bare monoclinic ZrO2(-111), C atom (bonded to 3 H and C) of intact adsorbed acetic acid, coverage 0.75 per nm²
functional: PBEsol ΔSCF on r²SCAN+rVV10 geometries
remark: its lab check passed, but had no case like this; at best metastable, as a reacted form is lower
core-level C 1s binding energy (from the vacuum level of the adsorbate-free surface, calibrated to one measured line): 290.22 eV

silanol-terminated SiO2 (α-cristobalite, (101) face) with 4.9 single ≡Si–OH sites per nm², C atom (in C2H6AlO; bonded to 3 H and C) of the adsorbed product of the step O-AlEt2* + H2O → O-AlEt(OH)* + C2H6 (earlier: AlEt3 monomer binds at O-H and loses Et as C2H6), surface coverage 0.61 nm⁻²
functional: HSE06 ΔSCF on r²SCAN+rVV10 geometries
remark: its lab check passed, but had no case like this; the product may have lower forms
core-level C 1s binding energy (from the vacuum level of the adsorbate-free surface, calibrated to one measured line): 289.83 eV

bare TiN(100), C atom (bonded to 2 H and 2 C; 3.2 Å above the adsorbate-free surface's top heavy atom) of intact adsorbed butanal, coverage 0.86 per nm²
functional: PBEsol ΔSCF on r²SCAN+rVV10 geometries
remark: its lab check passed, but had no case like this; the hole is probably overscreened in this small cell
core-level C 1s binding energy (from the Fermi level, calibrated to one measured line): 285.12 eV

pristine am-InGaZnO4 surface, C atom (bonded to H and 2 C; one of 6 alike) of intact adsorbed MgCp2, surface coverage 0.86 nm⁻²
functional: r²SCAN ΔSCF on r²SCAN+rVV10 geometries
remark: its lab check passed, but had no case like this; one small patch, and a learned potential made the glass; partly dissociated, with a bond stretched by over 18%; at best metastable, as a reacted form is lower
core-level C 1s binding energy (from the vacuum level of the adsorbate-free surface, calibrated to one measured line): 289.54 eV

(0001)-oriented 4H-SiC with a single OH attached to every outermost silicon atom, C atom (in C3H9Si; bonded to 3 H and Si; one of 3 alike) of the adsorbed product of the step O-H* + SiMe3(NMe2) → O-SiMe3* + HNMe2, surface coverage 1.02 nm⁻²
functional: r²SCAN ΔSCF on r²SCAN+rVV10 geometries
remark: its lab check passed, but had no case like this; an idealized termination; the product may have lower forms
core-level C 1s binding energy (from the vacuum level of the adsorbate-free surface, calibrated to one measured line): 288.92 eV
core-level C 1s binding-energy shift (relative to the substrate's own line): 1.27 eV
initial-state part of the C 1s shift (relative to the substrate's own line): -0.51 eV
final-state (screening) part of the C 1s shift (relative to the substrate's own line): 1.78 eV

bare Si(100) p(2×2) surface with tilted dimers, C atom (bonded to 2 H, O and C) of intact adsorbed EtOH, surface coverage 0.85 nm⁻²
functional: PBEsol ΔSCF on r²SCAN+rVV10 geometries
remark: less sure, as electrons probably drifted into a level that the hole pulls down
core-level C 1s binding energy (from the vacuum level of the adsorbate-free surface, calibrated to one measured line): 292.16 eV

bare Mo(110) surface, C atom (bonded to N and 2 C, and to Mo of the surface; C-N 1.40 Å, C-C 1.41 to 1.45 Å, C-surface Mo 2.19 Å) of intact adsorbed benzotriazole, surface coverage 0.89 nm⁻²
functional: RPBE ΔSCF on r²SCAN+rVV10 geometries
remark: its lab check passed, but had no case like this
core-level C 1s binding energy (from the Fermi level, calibrated to one measured line): 285.38 eV

bare Cu(111) surface, C atom (in C2H5; bonded to 3 H and C) of reacted ZnEt2 (split into C2H5Zn (on Cu) and C2H5 (on Cu)), surface coverage 0.67 nm⁻²
functional: PBEsol ΔSCF on r²SCAN+rVV10 geometries
remark: its lab check passed, but had no case like this; other products may be lower
core-level C 1s binding energy (from the Fermi level, calibrated to one measured line): 284.32 eV

amorphous Al2O3 with 7.2 OH per nm², C atom (bonded to 3 H and Si; C-Si 1.88 Å) of intact adsorbed SiMe2(NMe2)2, coverage 0.90 per nm²
functional: PBEsol ΔSCF on r²SCAN+rVV10 geometries
remark: its lab check passed, but had no case like this; one small patch, and a learned potential made the glass; the surface is metastable, as it has a lower form
core-level C 1s binding energy (from the vacuum level of the adsorbate-free surface, calibrated to one measured line): 290.21 eV

bare Ir(111), C atom (in C5H5Ru; bonded to H, 2 C and Ru; one of 5 alike) of the adsorbed product of the step RuCp2 → Ru(C5H5)* + C5H5*, coverage 0.98 per nm²
functional: RPBE ΔSCF on r²SCAN+rVV10 geometries
remark: its lab check passed, but had no case like this; the product may have lower forms
core-level C 1s binding energy (from the Fermi level, calibrated to one measured line): 284.51 eV

gaseous isopropoxodimethylaluminium dimer ([AlMe2(OiPr)]2), C atom (bonded to 3 H and C; one of 4 alike), in the isolated-molecule limit
functional: RPBE ΔSCF on r²SCAN+rVV10 geometries
remark: its lab check passed, but lacked some of these elements
core-level C 1s binding energy (from the vacuum level, calibrated to one measured line): 290.62 eV
core-level C 1s binding-energy shift (relative to C bonded to 4 H in gaseous CH4): -0.22 eV

Ru(0001)-p(2×2)-O (θ = 1/4, hcp sites), C atom (bonded to 3 F and C; one of 2 alike) of intact adsorbed hexafluoroacetylacetone (enol), surface coverage 0.99 nm⁻²
functional: PBEsol ΔSCF on r²SCAN+rVV10 geometries
remark: its lab check passed, but had no case like this
core-level C 1s binding energy (from the Fermi level, calibrated to one measured line): 291.05 eV

bare NiSi(010), in the setting Pnma, whose b is the shortest axis, C atom (bonded to H and 2 C, and to Ni of the surface) of intact adsorbed acetylacetone (enol), coverage 0.89 per nm²
functional: PBEsol ΔSCF on r²SCAN+rVV10 geometries
remark: its lab check passed, but had no case like this; the thin slab distorts; the surface is metastable, as it has a lower form
core-level C 1s binding energy (from the Fermi level, calibrated to one measured line): 284.79 eV

gaseous bis(acetylacetonato)tin (Sn(acac)2), C atom (bonded to H and 2 C; one of 2 alike), in the isolated-molecule limit
functional: HSE06 ΔSCF on r²SCAN+rVV10 geometries
core-level C 1s binding energy (from the vacuum level, calibrated to one measured line): 289.55 eV
core-level C 1s binding-energy shift (relative to C bonded to 4 H in gaseous CH4): -1.29 eV

gaseous bis(cyclopentadienyl)iron (FeCp2), C atom (bonded to H, 2 C and Fe; one of 10 alike), in the isolated-molecule limit
functional: RPBE ΔSCF on r²SCAN+rVV10 geometries
core-level C 1s binding energy (from the vacuum level, calibrated to one measured line): 289.99 eV
core-level C 1s binding-energy shift (relative to C bonded to 4 H in gaseous CH4): -0.85 eV

bare, unpassivated (001) surface of the C54 polymorph of TiSi2, C atom (bonded to 2 C and N) of intact adsorbed aniline, surface coverage 0.64 nm⁻²
functional: PBEsol ΔSCF on r²SCAN+rVV10 geometries
remark: its lab check passed, but had no case like this; the thin slab distorts; the surface is metastable, as it has a lower form; a bond of the surface opens
core-level C 1s binding energy (from the Fermi level, calibrated to one measured line): 285.96 eV